Computed values

Formula; System; Theory; Remark; Result
Pca2₁ HfO2 with 12.5% Al on cation sites, compensated by vacancies on 3.12% of O sites; lattice-matched to the polar phase's (001) plane under 0% biaxial strain, own minimum-energy orientation, cation disorder from a single Hf28Al4O62 SQS; r²SCAN+rVV10; -; "cell volume normalized per cation site 32.79 Å³; mean biaxial stress (tension positive) 0.1 GPa"
Pca2₁ HfO2 with 12.5% Sc on cation sites, compensated by vacancies on 3.12% of O sites; (111) film, 0% biaxial strain, Hf28Sc4O62 SQS cell, homogeneous polarization switching via Pbcm with O crossing the cation planes; r²SCAN+rVV10; -; "volume per cation at the transition state 32.52 Å³; computed band-gap energy (at the transition state) 4.08 eV"
Sc- and H-doped o-HfO2 (Pca2₁), Sc on 3.12% of cation sites and H on 1.56% of anion sites; σ = 0, Hf31ScO63H SQS (one configuration), homogeneous P reversal through Pbcm, O anions traversing the metal planes; r²SCAN+rVV10; -; "volume per cation at the transition state 32.28 Å³; computed band-gap energy (at the transition state) 4.89 eV"
(Mg, Mo)-codoped w-AlN with Mg on 37.5% and Mo on 12.5% of cation sites; stress-free, one Al24Mg18Mo6N48 SQS, most favourable unconstrained ferroelectric reversal path identified in a cell of 48 f.u.; r²SCAN+rVV10; "an electronic state is unsure; the saddle is unconfirmed"; "volume per cation at the transition state 22.42 Å³; c/a (TS) 1.406"
Mg,Ta-codoped polar orthorhombic Hf0.5Zr0.5O2 (Pca2₁) with 6.25% Mg and 12.5% Ta on the cation sites; fully relaxed, single Hf13Zr13Ta4Mg2O64 SQS; r²SCAN+rVV10; -; "cell volume normalized per cation site 33.06 Å³; mean polar displacement of the anions from their fluorite sites 0.276 Å"
cerium-doped ZrO2 in the polar Pca2_1 phase, Ce on 12.5% of cation sites; lattice-matched to the polar phase's (001) plane under 0% biaxial strain, own minimum-energy orientation, cation disorder from a single Zr28Ce4O64 SQS; r²SCAN+rVV10; -; "cell volume normalized per cation site 34.87 Å³; mean biaxial stress (tension positive) 0.0 GPa"
cerium-doped Hf0.5Zr0.5O2 in the polar Pca2_1 phase, Ce on 12.5% of cation sites; (001) film, 0% biaxial strain, Hf14Zr14Ce4O64 SQS cell, homogeneous polarization switching via Pbcm with O crossing the cation planes; r²SCAN+rVV10; -; "volume per cation at the transition state 33.71 Å³; computed band-gap energy (at the transition state) 2.24 eV"
(La, Ta):ZrO2, antipolar orthorhombic Pbca, La/(all cations) = 6.25%, Ta/(all cations) = 6.25%; lattice-matched to the polar phase's (001) plane under -2% biaxial strain, own minimum-energy orientation, cation disorder from a single Zr28La2Ta2O64 SQS; r²SCAN+rVV10; -; "cell volume normalized per cation site 34.20 Å³; mean biaxial stress (tension positive) 0.1 GPa"